First-principles data

When interstitial Al in monoclinic HfO2 (P21/c) is calculated with G₀W₀@r2SCAN + r2SCAN relaxation energies (remark: a lower state may be missing; an unsure finite-size correction; the host's gap may be too narrow; the carriers probably lie mostly on the host's atoms; not converged with the cell's size; not checked against measurements), the transition level above valence band (+3/+1) is 4.65 eV. When Hf incorporated on the Al sublattice in wurtzite AlN (P6₃mc) is calculated with DD-RSH-CAM (remark: spin-orbit coupling matters here, and is left out; less sure for a partly filled d or f shell; a lower state may be missing; this method missed its lab check), the transition level above valence band (+1/0) is 5.57 eV and the transition level below conduction band (+1/0) is 0.83 eV. When substitutional Pb on the In site in freestanding InSe monolayer is calculated with dielectric-dependent range-separated hybrid r2SCAN (remark: such values missed their lab check), the transition level above valence band (+1/0) is 1.68 eV, the transition level below conduction band (+1/0) is 1.50 eV, the transition level relative to the vacuum level (+1/0) is -5.27 eV, the transition level above valence band (0/-1) is 2.27 eV, the transition level below conduction band (0/-1) is 0.91 eV and the transition level relative to the vacuum level (0/-1) is -4.68 eV. When interstitial Al in 4H-SiC (P63mc) is calculated with DFT-HSE06 (remark: a lower state may be missing; may be too deep; a charge may not be stable; the host's gap may be too narrow; a less sure level; this method missed its lab check), the transition level above valence band (+3/+2) is 2.32 eV, the transition level below conduction band (+3/+2) is 0.82 eV, the transition level above valence band (+2/+1) is 2.33 eV and the transition level below conduction band (+2/+1) is 0.81 eV.